First-principles data

Within hybrid DFT (HSE06), BiOsO4 (No. 15) is found to have a calculated energy gap of 1.4 eV.

Within DFT (r2SCAN), NaScSe2 (R-3m) is found to have a density of 4.10 g/cm^3 and a signed distance to the hull of all other phases (positive above) of -138 meV/atom.

Within r²SCAN+U, LiMgZnVO4 (No. 76) is found to have an average volume per atom of 9 Å3/atom.

Within DFT (r2SCAN), CuAlGeS4 (No. 74) is found to have an average volume per atom of 18 Å3/atom.

Within PBEsol+U+V, Tl2CoPdCl6 (P4/mmm) (element: Pd) is found to have a mean Hubbard parameter U from linear-response calculations of 6.02 eV, a metal–ligand Hubbard ⟨V⟩ (LR) of 0.68 eV and a d-projected weight at the valence-band maximum (VBM) within PBEsol+U+V of 19 %.

Fr2CdNiF6 (No. 194) was studied in r²SCAN+U, where its average volume per atom equals 17 Å3/atom.

ScNiAl4Si2 (No. 166) was studied in DFT (r2SCAN), where its magnetic moment equals 0.0 μB per atom.

Within DFT (r2SCAN), Na8Sr3MgNi4F24 (No. 1) (element: Na) is found to have an energy above hull after full Na removal of 70 meV/atom.

RbNaPtP2 (Cmcm) was studied in DFT (PBE), where its average volume per atom equals 25 Å3/atom.

Zr3N4 (No. 148) was studied in DFT (PBE), where its calculated minimum direct band gap equals 1.37 eV. As measured, Zr3N4 (cubic (c-Zr3N4), I-43d) has a band gap of 1.6 eV.

Within r²SCAN+rVV10, Ba2AgO2Cl (No. 166) is found to have a ΔHf of -2.3 eV/atom.

Within DFT (r2SCAN), Sc2Zr2B5C (P-3m1) is found to have an average volume per atom of 12 Å3/atom.

Within DFT (r2SCAN), Cu2ZnO4 (No. 141) is found to have a calculated minimum direct band gap of 0.84 eV.

Within DFT (r2SCAN), Fe8H (No. 119) is found to have a density of 7.73 g/cm^3, a signed distance to the hull of all other phases (positive above) of 10 meV/atom, a cohesive energy (E_coh) of 4.40 eV/atom and a Fermi-level density of states of 0.65 per eV per atom.

Within r²SCAN+U, Na2Co3Sb2O7 (No. 143) is found to have a ΔHf of -1.4 eV/atom.

CaPtF6 (No. 148) was studied in hybrid DFT (HSE06), where its calculated energy gap equals 5.0 eV.

BeCr2O4 (Fd-3m) was studied in r²SCAN+U, where its average volume per atom equals 9 Å3/atom.

Within r²SCAN+rVV10, Tl3SrInTe3 (Fmm2) is found to have a shear modulus μ of 14 GPa and a modulus of elasticity of 36 GPa.

AgTi2S4 (Fd-3m) was studied in DFT (r2SCAN), where its ΔHf equals -1.3 eV/atom.

CeZn2 (No. 74) was studied in DFT (PBE), where its density equals 7.14 g/cm^3, its signed distance to the hull of all other phases (positive above) equals -20 meV/atom, its cohesive energy (E_coh) equals 2.49 eV/atom and its Fermi-level density of states equals 2.13 per eV per atom.

SrCuF4 (No. 148) was studied in DFT (PBE), where its density equals 3.70 g/cm^3 and its cohesive energy (E_coh) equals 4.30 eV/atom.

YMgGa (No. 189) was studied in DFT (r2SCAN), where its ΔHf equals -0.6 eV/atom.

Within DFT (PBE), Sm5Tl3 (No. 140) (remark: 4f moments left out) is found to have a magnetic moment of 0.0 μB per atom.

Within DFT (PBE), KSnAs (P63mc) is found to have a density of 3.90 g/cm^3, a signed distance to the hull of all other phases (positive above) of 19 meV/atom and a cohesive energy (E_coh) of 2.72 eV/atom.

T′-phase La2CuO4 was studied in hybrid DFT (HSE06), where its calculated minimum direct band gap equals 2.63 eV, its density equals 6.72 g/cm^3 and its signed distance to the hull of all other phases (positive above) equals -4 meV/atom. As measured, La2CuO4 (Cmce) has a density of 7.03 g/cm³ (single crystal, annealed in N2).

KNbF6 (No. 225) was studied in DFT (PBE), where its ΔHf equals -3.2 eV/atom.

Cu2CdO4 (P2/c) was studied in r²SCAN+rVV10, where its ΔHf equals -0.8 eV/atom.

Within r²SCAN+U fit to orders, mean field, VCO3 (No. 167) (transition: Curie) is found to have a mean-field estimate of the Curie point from Jij fitted to spin-configuration energies of 15 K.

LiMn5N4 (No. 111) was studied in DFT (r2SCAN), where its ΔHf equals -0.4 eV/atom.

Within DFT (r2SCAN), KCr2O4 (No. 10) (remark: the magnetic order is undecided) is found to have a largest local moment of 2.13 μ_B, a Js of 0.63 T, an absolute spin polarisation at the Fermi level of 100 % and an energetic preference for ferromagnetism over the lowest-lying alternative ordering of 0.0 meV per magnetic atom.

VMnRu2 (No. 225) was studied in DFT (PBE), where its largest local moment equals 3.19 μ_B, its Js equals 0.85 T, its absolute spin polarisation at the Fermi level equals 63 % and its energetic preference for ferromagnetism over the lowest-lying alternative ordering equals 18 meV per magnetic atom.

Within DFT (r2SCAN), Th3Ni3Bi4 (No. 220) is found to have a magnetic moment of 0.0 μB per atom.